According to HSE06 ΔSCF on r²SCAN+rVV10 geometries, a surface N atom (bonded to 3 Ga, and to C of the adsorbate; 0.3 Å below the adsorbate-free surface's top heavy atom) beside intact adsorbed CO2 on clean (10-10)-oriented GaN surface (coverage = 1.01/nm2) (remark: its lab check passed, but had no case like this) has a binding energy Eb of the nitrogen 1s level with respect to the vacuum level of the surface without adsorbates (calibrated to one measured line) of 402.74 eV and a ΔBE(N 1s) vs. the substrate peak of 0.95 eV.
At the HSE06 ΔSCF level, an O atom (bonded to 4 Hf at 2.21 to 2.32 Å; 2.9 Å from the defect's centre; 3.2 Å into the amorphous HfO2 from the interface) at an O vacancy (charge +2; 0.4 Å into the amorphous HfO2 from the interface) in a stack of amorphous HfO2/amorphous In3GaZn2O8 heterostructure (remark: atoms' shifts narrowly missed their lab check; one small model of the interface; includes a wider rearrangement of the stack; atoms move off their sites) shows an O 1s core-level shift (CLS) referenced to the same atom in the defect-free cell of 0.32 eV.
According to HSE06, a pair made of a substitutional Al impurity at the Sn site and a substitutional Nb impurity at the Sn site in tetragonal rutile O2Sn (charge +1, spin 1/2, about Cs symmetry, nucleus: Sn with 6 O at 2.07 to 2.08 Å, 4.61 Å from the atom with the most spin) (remark: the isotropic part lacks core polarization) has a ¹¹⁹Sn isotropic hyperfine parameter of 16.0 MHz and an axial component b of the tin-119 hyperfine tensor (A∥ = A_iso + 2b) of 0.40 MHz.
At the r²SCAN level, O2Zr [P42/nmc] (tetragonal cell, [110] tension, otherwise stress-free) (remark: past the first instability in r2SCAN) shows an elastic strain energy per atom under a tensile strain of 35% of 1297.3 meV atom⁻¹, an elastic strain energy per atom under a tensile strain of 37.5% of 1456.9 meV atom⁻¹, an elastic strain energy per atom under a tensile strain of 40% of 1621.8 meV atom⁻¹, an elastic strain energy per atom under a tensile strain of 42.5% of 1791.3 meV atom⁻¹, an elastic strain energy per atom under a tensile strain of 45% of 1964.2 meV atom⁻¹ and an elastic strain energy per atom under a tensile strain of 47.5% of 2139.2 meV atom⁻¹.
According to HSE06 on r²SCAN geometries, a Ga atom (with a share of the trapped electrons; neighbours O at 1.91 and 1.93 Å; nearest metal Zn at 2.57 Å; 2.3 Å from the defect) at an O vacancy holding one H (charge -1; as H on metal; the missing O was bonded to 1 Ga and 3 Zn; nearest metals Zn at 1.8 Å, Zn at 1.9 Å, Ga at 2.3 Å, Zn at 2.4 Å and Zn at 3.3 Å) in amorphous gallium-zinc oxide (1:2 Ga:Zn) (remark: such values missed their lab check; a learned potential made the glass; metals trap two of the electrons, and in HSE06 such forms are almost never as stable as charge +1; includes a lasting rearrangement of the glass) has a C_Q (e²qQ/h) of ⁷¹Ga of 48.8 MHz and an asymmetry parameter η of the electric field gradient tensor of 0.84.
According to LAK on r²SCAN geometries, a Zn atom (neighbours O at 1.96, 1.97 and 2.04 Å; H at 1.59 Å; nearest metal Zn at 3.02 Å; 1.59 Å from the defect) at interstitial H (charge -1; as H on metal; nearest metals Zn at 1.6 Å, Ga at 2.2 Å, Ga at 2.6 Å, Ga at 3.0 Å and Zn at 3.1 Å) in amorphous mixed oxide of indium, gallium and zinc in the atomic proportions 1:1:4 (remark: such values missed their lab check; a learned potential made the glass; usually not the lowest form at this charge; includes a lasting rearrangement of the glass) has a C_Q(⁶⁷Zn) of -20.1 MHz and an asymmetry parameter η of the electric field gradient tensor of 0.29.
According to HISS, the Si vacancy (V_Si) near the SiO2/4H-SiC(1-100) interface (3-C, 1-O bonded site in 4H-SiC, 0.2 Å from interface 2) (remark: one site in one model; the defect moves or rebonds away from this site; the same calculation in HSE06 missed its lab check) has a disproportionation energy U_eff for 2 D^q → D^(q+1) + D^(q−1), q = +1 of 0.84 eV.
At the LDA level, 2D α-In2Se3-like AlGaSe2Te with the bottom-to-top atomic sequence Se-Al-Te-Ga-Se (the polar form is the one with its fourfold metal below, in a form with sixfold metals and the middle anion off-centre, on its own relaxed lattice) (remark: not checked against measurements; rough, as the gap is nearly or fully closed; the gap closes away from the polar form, so it's sensitive to the k-mesh; the polar form is unstable) shows an energy measured from that of the polar configuration of -259.66 meV per 5-atom cell.
At the DD-PBE0 on HSE06 geometries level, B on N's site in BN [F-43m] (charge +1, spin 1/2, about Cs symmetry, nucleus: B with 4 N at 1.55 to 1.57 Å, 4.0 Å from the atom with the most spin, mean of 2 alike) (remark: the ground state is unsure) shows a ¹¹B isotropic HFCC of 6.70 MHz, an axial part b of the boron-11 hyperfine tensor (where A∥ = a + 2b) of 1.80 MHz, an e²qQ/h for ¹¹B of 0.31 MHz and a ∫(ρ↑ − ρ↓) dV over the atom's Voronoi cell of 0.012 electrons.
According to HISS, H_i in a-In-Zn-O (In:Zn = 1:2) (156-atom model no. 7, EF = E_CBM, chemical potential from ½H2) (remark: a learned potential made the glass; the activation energy is too high, to judge by measurements; corrected for the glass's own relaxation) has an E_form,min + E_mig (long-range), charge +1 of 0.05 eV.
According to LAK on r²SCAN geometries, a Zn atom (bonded to 5 O; to 4 O without the defect; 2.67 Å from the defect) at interstitial H (charge -1; as a hydroxyl; nearest metals Zn at 2.5 Å, Zn at 2.6 Å, Zn at 2.7 Å, Zn at 2.7 Å and Zn at 2.8 Å) in amorphous indium-zinc oxide (1:3 In:Zn) (remark: such values missed their lab check; a learned potential made the glass; it may ionize in a larger cell; metals trap two of the electrons, and in HSE06 such forms are almost never as stable as charge +1; includes a lasting rearrangement of the glass) has a C_Q(⁶⁷Zn) of -32.8 MHz.
According to LAK on r²SCAN geometries, an O atom (bonded to 4 Zn; 3.57 Å from the defect) at an O vacancy (charge +2; the missing O was bonded to 1 In and 2 Zn; nearest metals In at 2.1 Å, Zn at 2.3 Å, Zn at 2.4 Å, Zn at 3.1 Å and Zn at 3.1 Å) in amorphous indium-zinc oxide (1:5 In:Zn) (remark: such values missed their lab check; a learned potential made the glass) has a ¹⁷O NMR quadrupolar coupling parameter C_Q of -2.43 MHz.
At the r²SCAN+rVV10 level, an isolated Zr adatom at the A-type step (square microfacet) of Ir(111) (remark: this method missed its lab check on barriers) shows an upper-terrace diffusion barrier (hopping) of 0.393 eV, a migration barrier along the step bottom, by hopping of 0.595 eV, a step-edge crossing barrier for a downward hop, referenced to the adatom at the upper edge of 0.817 eV, an Ehrlich–Schwoebel barrier for hopping (step-descent saddle energy minus terrace saddle energy) of 0.660 eV, an Ea for step descent by exchange (initial state at the upper step edge) of 0.786 eV and an excess energy of the exchange-descent transition state over the terrace-diffusion transition state of 0.630 eV.
At the ωB97X-D3(BJ) level, an oxidative-addition intermediate for RuCl4(g) + N2H4(g) → Ru(NH2)2Cl4(g) (S = 0, new bonds formed and old bonds not yet broken) (remark: spin-contaminated) shows a length of the nitrogen–nitrogen bond that breaks during the reaction of 1.42 Å, a Mayer BO for the N-N bond that undergoes cleavage of 1.08, a Ru-N bond distance (bond that forms during the reaction) of 2.04 Å and a Mayer bond order (MBO) of the Ru–N bond created during the reaction of 0.54.
According to optB88-vdW//rev-vdW-DF2, the CH3NH2* → CH3NH* + H* step on a η2-CuAl(001) slab with Al/Cu termination, Miller indices referred to axes b < c < a (remark: the same calculation in rev-vdW-DF2 missed its lab check) has an activation energy (Ea) relative to the adsorbed reactant state of 0.92 eV and a saddle-point energy with respect to the gaseous reactant of -0.46 eV.
According to ωB97X-D3(BJ), the transition state of the gas-phase oxygen transfer Mo(EtCp)2 + N2O → MoO(EtCp)2 + N2 (S = 0 pathway) has an imag. freq. (abs. value) of 255 cm-1, a Mo–N bond length (additional bond between the reactants) of 2.19 Å, a Mayer bond order of the additional Mo–N bond between the two reactants of 0.45 and a sum of Hirshfeld charges on the atoms of the first reactant of 0.55 e.
According to HSE06, a pair made of a Si vacancy defect and an O interstitial defect in zinc-blende GeSi [F-43m] (ordered-alloy cell, N↑ − N↓ equivalent to 0 μB with defect charge 0 and 1 μB with defect charge -1) (remark: the same atoms are lower as another defect; such barriers missed their lab check, and real ones can be far lower) has an activation barrier for capture of an electron at charge 0, Marcus model of 0.39 eV and an Eb (Marcus), hole capture, q = -1 of 0.29 eV.
According to PBEsol on r²SCAN+rVV10 geometries, a shorted capacitor of polar (Pca21) Hf0.5Zr0.5O2 (001) between Si-ended CoSi2(001) electrodes (8 cation planes thick, ordered alloy, fluorite-type CoSi2 strained to fit the film, abrupt single-domain model, polarization counted from cubic fluorite, with 1/2 N added for each outermost cation at its top interface, at the bottom electrode) (remark: the same calculation in r2SCAN+rVV10 missed its lab check; the electrode is strained by up to 5.1%; includes any change in the interface's bonding) has a Φn(P away from electrode) − Φn(P toward electrode) of -0.08 eV.
At the HSE06-D3(BJ)//r²SCAN+rVV10 level, the reaction O-H* + O-Mg(EtCp)* → (O)2Mg* + EtCpH (later ligand exchange; following O-H* + Mg(EtCp)2 → O-Mg(EtCp)* + EtCpH; the grafted Mg is bonded to one O and two OH of the surface) on hydroxylated MgO(111), with 13.1 bridging OH per nm² (0.91 nm² cell) (remark: r2SCAN+rVV10 missed its lab check on barriers; no saddle was found) shows a barrier height ΔE‡ of 2.96 eV.
At the ωB97X-D3(BJ) level, the transition state for the gas-phase ligand-exchange reaction TaBr5 + BCl3 → TaBr4Cl + BBrCl2 (step 1 of 2 on the singlet surface) shows a B-Br bond distance (bond that forms during the reaction) of 2.53 Å and a Mayer bond order (MBO) of the B–Br bond created during the reaction of 0.34.
According to r²SCAN, an O atom (of a hydroxyl; neighbours Zn at 2.04 Å (which has 4 O), In at 2.25 Å (6 O), In at 2.37 Å (6 O); H at 0.969 Å; 0.97 Å from the defect) at interstitial H (charge +1; as a hydroxyl; nearest metals Zn at 2.3 Å, Zn at 2.3 Å, In at 2.5 Å, In at 2.6 Å and In at 2.7 Å) in amorphous indium-zinc oxide (5:1 In:Zn) (remark: such values missed their lab check; a learned potential made the glass) has a ¹⁷O NMR quadrupolar coupling parameter C_Q of -6.02 MHz and an asymmetry parameter η of the electric field gradient tensor of 0.31.
At the r²SCAN+rVV10 level, tetragonal P4mm PbTiO3 (001) grown on a SrO-terminated SrRuO3(001) bottom electrode and capped with an Al(001) top electrode, in short circuit (17 cation planes thick, ending in TiO2, cubic perovskite SrRuO3 and fcc Al strained to fit the film, abrupt single-domain model, polarized away from the top interface, reached by spontaneous reversal from the opposite polarity, planes counted from the interface that the polarization points away from) (remark: not checked against measurements; an electrode reconstructed) shows an out-of-plane polar offset Δz(cation–anion) at cation plane 1 of 0.44 Å, an out-of-plane polar offset Δz(cation–anion) at cation plane 2 of 0.52 Å, an out-of-plane polar offset Δz(cation–anion) at cation plane 3 of 0.37 Å, an out-of-plane polar offset Δz(cation–anion) at cation plane 4 of 0.49 Å, an out-of-plane polar offset Δz(cation–anion) at cation plane 5 of 0.35 Å and an out-of-plane polar offset Δz(cation–anion) at cation plane 6 of 0.46 Å.
At the r²SCAN on HSE06 geometries level, Ge on Si's site next to interstitial Li in alpha-quartz SiO2 [P3221] (charge 0, spin 1/2, about C1 symmetry, nucleus: Si with 4 O at 1.61 to 1.63 Å, 3.3 Å from the atom with the most spin) (remark: this charge is never the stable one; the isotropic part lacks core polarization) shows a ²⁹Si a_iso of -10.3 MHz and an axial spin-dipolar term b of the ²⁹Si A-tensor (A∥ = a_iso + 2b) of -0.60 MHz.
According to PBE0-D3(BJ) on r²SCAN+rVV10 geometries, the reaction Zn-O + HF → Zn-F + H-O of one molecule with one Zn-O bond in amorphous Zn2SiO4 (at one 2.05 Å bond picked as typical, with the attacked Zn bonded to 4 O, and the leaving O to 1 Si and 2 Zn at angles of 104° and 116° to the bond) (remark: not checked against measurements; a learned potential made the glass; the search is unsure in glasses with a metal) has a pre-reaction complex (PRC) formation energy from the free gas molecule and the empty glass host of -0.13 eV.